Calculations on Cl on N's site beside a vacancy of N in free-standing monolayer h-BN with rev-vdW-DF2 (remark: not checked against measurements) yield a formation energy when neutral (from Cl2 gas and N2 gas) of 10.15 eV.
With HSE06, we obtain for Cr atom adsorbed on the surface of a freestanding 1T-HfS$_2$ monolayer (remark: a hybrid suits the metal reservoir poorly; not checked against measurements) a formation energy of the neutral defect relative to bulk bcc Cr of 1.02 eV.